IrSn$_4$ (P3$_1$21, #152), calculated at 600 K by DFT-r2SCAN => cubic forces at classical thermal displacements percent of harmonic 26, four phonon percent of heat carrying phonons scattering 8, tunnelling percent of conductivity 15